Q: What does DFT (LDA) give for Ga₂NP (space group P3̄m1)?
A: The DOS near EF (about ±0.2 eV) is 0.194 states/eV per atom.

Q: What does DFT-PBEsol give for LaPt₂GeSn (space group Pmm2)?
A: The DOS near EF (about ±0.2 eV) is 0.585 states/eV per atom.

Task: estimate the DFT (r2SCAN) result for Si5C3 (space group Pm) (at 6 GPa).
Answer: DOS near EF (about ±0.2 eV) 0.223 states/eV per atom

Q: What does DFT-PBEsol give for In (space group I4/mmm)?
A: The DOS near EF (about ±0.2 eV) is 0.436 states/eV per atom and the mean Fermi speed is 15.22 10⁵ m/s.

Q: What does LAK give for ZrAl3-type Pd₃Mn?
A: The DOS near EF (about ±0.2 eV) is 0.602 states/eV per atom, the spin polarization near the Fermi level is -52.54 % and the maximum local spin moment is 4.199 μ_B.
Experiment gives it an ordered moment of 4.1 μB (tetragonal, for Mn, 77 K).

Q: What does DFT (LDA) give for CsNS (space group Amm2)?
A: The DOS near EF (about ±0.2 eV) is 0.828 states/eV per atom and the mean Fermi speed is 3.306 10⁵ m/s.

Task: estimate the DFT (LDA) result for a sheet of VS2 (-1.5% uniaxial strain in its plane, at right angles to a shortest lattice vector).
Answer: DOS near EF (about ±0.2 eV) 0.776 states/eV per atom, spin polarization near the Fermi level -11.78 % and maximum local spin moment 0.512 μ_B

Q: What does r2SCAN+SOC give for BiAgLaSb (space group P4/nmm)?
A: The DOS near EF (about ±0.2 eV) is 0.191 states/eV per atom.

Q: What does PW91 give for B2 AgMg (space group Pm3̄m) (biaxial ε∥ = -1.5%, (001) plane)?
A: The DOS near EF (about ±0.2 eV) is 0.281 states/eV per atom, the mean Fermi speed is 12.63 10⁵ m/s, the elastic strain energy is 2.022 meV atom⁻¹ and the mean biaxial stress (tension positive) is -1.173 GPa.

Q: What does DFT (r2SCAN) give for CuPtAsS₂ (space group Cmc2₁) (uniaxial [010] strain of +1.2%) (remark: doubtful)?
A: The DOS near EF (about ±0.2 eV) is 0.071 states/eV per atom.

Task: estimate the rev-vdW-DF2 result for PdTe₂ (space group P3̄m1) (constrained to the NiTe₂ lattice).
Answer: DOS near EF (about ±0.2 eV) 0.485 states/eV per atom

Task: estimate the PW91 result for Co₄Nb₃Ti (space group P4/mmm) (+2% biaxial (001) strain at constant perpendicular cell length).
Answer: DOS near EF (about ±0.2 eV) 0.880 states/eV per atom, spin polarization near the Fermi level 42.76 % and maximum local spin moment 1.372 μ_B

Q: What does DFT-PBEsol give for a sheet of WTa₄S₁₀?
A: The DOS near EF (about ±0.2 eV) is 0.502 states/eV per atom.

Task: estimate the DFT (r2SCAN) result for W₃NbTa₂ (space group Cmmm) (biaxial ε∥ = -1%, (001) plane).
Answer: DOS near EF (about ±0.2 eV) 0.733 states/eV per atom, elastic strain energy 3.024 meV atom⁻¹ and mean biaxial stress (tension positive) -2.816 GPa

Q: What does DFT-PBE give for face-centered cubic Au?
A: The DOS near EF (about ±0.2 eV) is 0.291 states/eV per atom, the mean Fermi speed is 13.30 10⁵ m/s, the Voigt–Reuss–Hill shear modulus is 18.93 GPa, the E_VRH is 54.36 GPa, the stiffness matrix element C11 is 155.4 GPa and the stiffness matrix element C12 is 133.3 GPa.
When it is measured, the shear modulus is 28 GPa (hard), the Young's modulus is 80 GPa (fcc, 293 K), the C11 is 194 GPa (single crystal) and the C12 is 161 GPa (single crystal, 298 K).

Q: What does DFT (r2SCAN) give for MgAl2CGe (space group P3m1) (+1.2% uniaxial strain along [0001])?
A: The DOS near EF (about ±0.2 eV) is 0.136 states/eV per atom, the elastic strain energy is 0.845 meV atom⁻¹ and the uniaxial stress (+ tensile, − compressive) is 1.410 GPa.